DFT results

crystal & symmetry & case & method & remark & result \\
\hline
low-density amorphous InGaZnO$_{4}$ (5.24 g/cm³) & - & O atom (bonded to 1 Ga and 3 Zn; to 1 Ga and 2 Zn without the defect; 3.20 Å from the defect) at an O vacancy holding two H (charge 0; as two H on metals; the missing O was bonded to 2 Ga and 2 Zn; nearest metals Ga at 1.8 Å, Zn at 2.1 Å, Ga at 2.7 Å, Zn at 2.7 Å and Zn at 3.6 Å) & r2SCAN meta-GGA & such values missed their lab check; a learned potential made the glass; includes a lasting rearrangement of the glass & oxygen-17 quadrupolar coupling C_Q -2.70 MHz; quadrupolar asymmetry 0.43 \\
Ru (ruthenium) & P6$_{3}$/mmc, No. 194 & hop of a single Ag impurity into an adjacent Ru vacancy, d = 2.7 Å, Δ(x, y, z) = (1, 1, 0) in fractional coordinates & PBEsol + a wind-force scattering model & the same calculation in r2SCAN missed its lab check; the calculated sign isn't robust; its sign is often wrong in transition metals & K (= Z*$_{w}$·ρ, j ∥ jump direction, negative along the electron flow) -5 μΩ·cm \\
amorphous SiO2 with 4.1 OH per nm² & - & reaction O-H* + Ru(PhEt)(Et-chd) → O-Ru(PhEt)(Et-chd·H)* (Ru(PhEt)(Et-chd) = (1-ethyl-1,4-cyclohexadiene)(ethylbenzene)ruthenium) at a full inhibitor layer of bis(dimethylamino)dimethylsilane (bound by SiMe2(NMe2)2 + H* → SiC4H12N* + C2H7N; 2.1 per nm²), less one molecule per cell,, 1.45 nm² cell & r²SCAN+rVV10 & a spectator ligand has slipped on or left its metal; one patch of a glass that a learned potential made; the reference layer relaxed to a lower form; the slab has a lower form & partial charge of the reacting O atom at the transition state from Bader analysis -1.49 e; partial charge of the reacting H atom at the transition state from Bader analysis 0.34 e; partial charge of the reacting Ru atom at the transition state from Bader analysis 0.75 e; partial charge of the reacting C atom at the transition state from Bader analysis -0.22 e \\
aqueous Si-O scission with HF as the etching species (Si(OSiH$_{3}$)F$_{2}$-OSiH$_{3}$ cluster for SiO$_{2}$) & - & 1 further explicit water, etchant at 1 mol/L, associative path & B3LYP-D4/C-PCM & this method missed its lab check & Gibbs free energy increase at 25 °C between the two points that define the ωB97M-V barrier 67.3 kJ mol⁻¹ \\
amorphous HfO$_{2}$ MIM capacitor with Ru(0001) electrodes & - & Ru atom (bonded to 9 Ru at 2.56 to 2.78 Å; in the electrode's outer plane) in a stack & r2SCAN meta-GGA & one small model of the interface; the stack has a lower, rebuilt form & Ru Bader charge (ground state) 0.06 e \\
MoHCl$_{4}$···AlH$_{2}$Cl product complex formed by gas-phase ligand exchange between MoCl$_{5}$ and AlH$_{3}$ & - & multiplicity = 2 & ωB97M-V//ωB97X-D3(BJ) (ωB97X-V for some structures) & not checked against measurements & ΔH(298 K) relative to separated reactants -270.3 kJ mol⁻¹ \\
substrate-free Hf$_{0.5}$Zr$_{0.5}$O$_{2}$ film with a thickness of 8 cation layers, cut parallel to the (101) plane of the polar Pca21 crystal & - & spontaneous polarization along c, Hf and Zr on alternating atomic planes, 2:1 F-for-O exchange, 2 O replaced per 37 Å² of each surface & r²SCAN on r²SCAN+rVV10 geometries & not checked against measurements; includes the effect of the field from its faces' net charge; it may have no barrier to the lower form; only metastable & surface excess energy per unit area, averaged over the top and bottom surfaces and referenced to the crystal and free HF and H$_{2}$O at 0 K -0.343 J/m^2; energy with respect to the bulk monoclinic (P21/c) phase and isolated HF and H$_{2}$O molecules at 0 K -43.7 meV per cation; reaction energy relative to the bare film per O replaced by 2 F, consuming HF and releasing H$_{2}$O (negative if favorable) -2.634 eV \\
substrate-free ZrO$_{2}$ film with a thickness of 12 cation layers, cut parallel to the (101) plane of the polar Pca21 crystal & - & polar axis ∥ c, H$_{2}$O adsorbed on both sides (3 per side per 37 Å² cell), the positive side losing 1 H⁺ per cell to the negative side & r²SCAN+rVV10 & not checked against measurements & average bond length of 3-fold coordinated O at the negative polar surface 2.12 Å; mean net atomic charge from Bader analysis for oxygen bonded to 3 cations on the face at the negative end of the polarisation -1.31 e; average bond length of OH coordinated to 1 cation on the negatively polarized surface 2.15 Å; ⟨q$_{Bader}$⟩ for OH coordinated by 1 cation on the negative polar face -0.70 e; average cation–OH bond length for 2-fold coordinated OH on the negative polar surface 2.24 Å; ⟨q$_{Bader}$⟩ for OH coordinated by 2 cations on the negative polar face -0.71 e \\
adlayer of acac on Ni-terminated δ-Ni2Si(100) (axes b < a < c) & - & 1.57 nm² cell, acac: acetylacetonate & r²SCAN+rVV10//rev-vdW-DF2 & not checked against measurements; lies above a mixture of thinner and denser layers in rev-vdW-DF2 & integral formation energy per adsorbate at 2.5 nm⁻² coverage, vs. CH$_{4}$(g), H$_{2}$O(g) and H$_{2}$(g) 4.74 eV \\
bare Ag(111) & - & ordered monolayer of the carboxylic acid C19H38O2 (R-COOH → RCOO* + ½ H2, R = octadecyl) & rev-vdW-DF2 & this kind of calculation missed its lab check & SAM packing density with the lowest energy per adsorbate (3.97 vs 4.63 vs 5.56) 5.56 molecules/nm² \\
gaseous Mo(C4H7)(C5H5)(CO)2 (C4H7 has SMILES C=C([CH2-])C) & - & from the crystal with space group P21/c, 4 formula units per primitive cell, hypothetical packing copied from the Cr analogue & rev-vdW-DF2 & - & dipole moment magnitude 4.90 D; average molybdenum–carbon bond length 2.266 Å \\
isolated neutral P–Ge diatomic system & - & lowest-lying state found, central collision (b = 0), energy in the centre-of-mass frame & scalar-relativistic LDA & not checked against measurements & turning-point distance for a collision energy of 1 eV 1.565 Å; turning-point distance for a collision energy of 3 eV 1.511 Å; turning-point distance for a collision energy of 10 eV 1.383 Å; turning-point distance for a collision energy of 30 eV 1.190 Å; turning-point distance for a collision energy of 100 eV 0.922 Å; turning-point distance for a collision energy of 300 eV 0.700 Å \\